Computed values

Q: What does HISS give for O vacancy close to the Al0.25Ga0.75N(0001)/Al2O3 interface (Ga-face (0001) Al0.25Ga0.75N/a-Al2O3 interface 1, site 3.0 Å into the Al2O3, bonded to 4 Al) (remark: one site in one model; shallow levels aren't counted; a lower structure may be missing)?
A: The stable defect charge at E_F − E_V = 0, with E_V that of Al0.25Ga0.75N is 2 e and the equilibrium charge state with E_F at the conduction band edge of Al0.25Ga0.75N is 0.00 e.